Formula & Space group & Method & Average of the 3 shortest interatomic distances from the Ge site [Å] \\
\hline
Cs2SrGe2Se2S2 & C2/m & r2SCAN & 2.541 \\